* wurtzite GaN, Mn-F pair (Mn_Ga–Fᵢ), charge state 0, total spin 3/2, point group approx. Cs: PBEsol on HSE06 geometries total net spin on fluorine atoms 0.02 electrons, total net spin on gallium atoms 0.11 electrons, total net spin on manganese atoms 2.81 electrons, total net spin on nitrogen atoms 0.07 electrons